DFT results

| formula | symmetry | functional | weighted electron mobility [cm² V⁻¹ s⁻¹] | c-axis electron mobility (tetragonal, trigonal or hexagonal) [cm² V⁻¹ s⁻¹] |
|---|---|---|---|---|
| CdGaAsS | R3m | PBEsol, with HSE06's band energies | 86 | 2300 |